DFT results

Calculations on a single S atom hopping along the O–Si⁴⁺–O linkage around site no. 21 (θ(Si–O–Si) = 150°, 141°) at the model B Si(001)–SiO2 interface subjected to +5.0% strain with r²SCAN (CP2K, on a learned potential's structure) yield an energy change in the hop of -0.579 eV and a migration barrier of 1.13 eV.
Calculations on oxygen on +0.8%-strained Mo_ML/Rh/Ir(111) with the mean of r²SCAN and BEEF-vdW yield a O adsorption energy at 1/4 ML of -4.30 eV, a O adsorption energy from 1/4 to 1/2 ML of -4.25 eV, a O adsorption energy from 1/2 to 1 ML of -3.76 eV, a change in work function at 1/4 ML of -0.14 eV, a upright O vibration at 1/4 ML of 514 cm⁻¹ and an energy of swapping the top two layers under oxygen of 0.40 eV/atom.
With CCSD(T) at the basis limit, we obtain for H3CH2Si–SH bond insertion by GaH a binding energy of the complex of 27.69 kJ/mol, an insertion barrier of 59.94 kJ/mol and a reaction energy of -113.71 kJ/mol.
Calculations on a (21-30) grain boundary in Ru with r²SCAN (our DFT code, on a learned potential's structure, lead ang: 30, transmission mesh ang: 130) yield a specific resistance of 0.5763 fΩ m².
With PET-MAD (a learned potential), we obtain for a Σ9(221) grain boundary in Rh with S at interstitial sites 1 and 2 a segregation energy per defect of -1.41 eV and an excess volume of 0.974 Å.
With PET-MAD (a learned potential), we obtain for O migration along the Si²⁺–Si³⁺–O path at the Si(001)/SiO2 interface (model B, entry 15, Si–Si distance 2.32 Å, Si–O–Si angle 138°) an energy change in the hop of 6.92 eV and a migration barrier of 7.26 eV.
With kinetic Monte Carlo on PET-MAD (a learned potential), we obtain for oxygen on Zr(0001), after 1000 L of O2 at 300 K an oxygen coverage of 0.91 ML.
Calculations on the Mo Σ13(510) GB with interstitial C at site 2 and substitutional C at the small-volume site with PET-MAD (a learned potential) yield a segregation energy per defect of -1.85 eV, a boundary energy of -0.654 J/m² and an excess volume of 0.494 Å.
Calculations on a Σ11(113) grain boundary in Ir with H in hole 2 and P for its roomy atom with PET-MAD (a learned potential) yield a segregation energy per defect of -0.895 eV, a boundary energy of -1.88 J/m² and an excess volume of 1.47 Å.
Calculations on S for Ge in the film (site 10, with 8 Ti and 1 Si as neighbours) at a contact of amorphous Ti0.62(Si,Ge)0.38 on Si0.5Ge0.5, sample 1 with r²SCAN (VASP, relaxed) yield a segregation energy from the bulk of -3.17 eV, a shift of the electron barrier of 0.0175 eV and a volume added by the dopant of -3.37 Å³.
Calculations on sulfur migrating through the amorphous SiO2 network by the O-Si⁴⁺-NH pathway (O replaced by NH, structural model A, around 28, 126° and 147° Si-O-Si angles) with PET-MAD (a learned potential) yield an energy change in the hop of -0.926 eV and a migration barrier of 2.64 eV.
With r²SCAN (our DFT code), we obtain for oxygen on the (110) face of molybdenum subjected to -4% strain a O adsorption energy at 1/4 ML of -4.29 eV and a O adsorption energy from 1/4 to 1/2 ML of -3.93 eV.
Calculations on the selenium atom replacing silicon at film site 1, with 2 titanium and 4 silicon neighbours, in wide sample 2 of an amorphous Ti0.50Si0.50 contact to silicon with HSE06 with spin–orbit coupling yield a segregation energy from the bulk of -1.82 eV and a shift of the electron barrier of 0.0309 eV.
With r²SCAN, we obtain for the Ru (10-13) grain boundary with substitutional S at the loose site a segregation energy per defect of -0.841 eV, a boundary energy of 0.189 J/m², an excess volume of 0.832 Å and a specific resistance of 0.5941 fΩ m².
With a tunnelling model on r²SCAN (VASP, relaxed), we obtain for substitutional P on Si site 2 (2 Ge and 2 Si neighbors) in layer 2 of the a-Ti0.50(Si,Ge)0.50/Si0.5Ge0.5 interface (sample 3) a log10 of the contact resistivity in Ω cm² of -9.14.
Calculations on a (20-23) grain boundary in ruthenium with carbon occupying interstitial position 3 with PET-MAD (a learned potential) yield a segregation energy per defect of -0.362 eV, a boundary energy of 1.34 J/m² and an excess volume of 0.437 Å.
With r²SCAN (VASP, relaxed), we obtain for B for Si in plane 2 (site 1, with 1 Ge and 3 Si as neighbours) at a contact of amorphous Ti0.50(Si,Ge)0.50 on Si0.5Ge0.5, sample 13 a segregation energy from the bulk of -0.18 eV, a shift of the electron barrier of 0.133 eV and a volume added by the dopant of -11.4 Å³.
With HSE06 (VASP, on relaxed structures), we obtain for Ge hopping along Si⁴⁺-N(for O)-Si⁴⁺ in amorphous SiO2, model G (across 21: Si-O-Si 130°) an energy change in the hop of -2.04 eV and a migration barrier of 0.214 eV.
With r²SCAN, we obtain for a Ru (20-23) grain boundary with C at interstitial site 2 and substitutional S at the tight site a segregation energy per defect of -1.14 eV, an excess volume of 0.757 Å and a specific resistance of 0.9493 fΩ m².
Calculations on oxygen on -3%-strained Re_ML/Ni/Pd(111) with r²SCAN (our DFT code, k points: 12) (remark: may be unconverged) yield a change in work function at 1/4 ML of -0.11 eV.
With PET-MAD (a learned potential), we obtain for O2 on monolayer platinum supported on silver (111) with 1/2 monolayer of adsorbed oxygen a O2 dissociation barrier of 0.50 eV and a O2 dissociative adsorption energy of -0.91 eV.
Calculations on oxygen on W_ML/Mo(110) with r²SCAN (our DFT code, four layers) yield a O adsorption energy at 1/4 ML of -4.32 eV and a change in work function at 1/4 ML of -0.15 eV.
Calculations on a Σ5(210) grain boundary in Co with S in hole 1 with r²SCAN (our DFT code) yield a segregation energy per defect of -1.96 eV and a boundary energy of -0.811 J/m².
Calculations on Ga for Si in plane 5 (site 2, with 4 Si as neighbours) at a contact of amorphous Ti0.50Si0.50 on Si, sample 1 with a tunnelling model on HSE06 with spin–orbit coupling yield a log10 of the contact resistivity in Ω cm² of -9.18.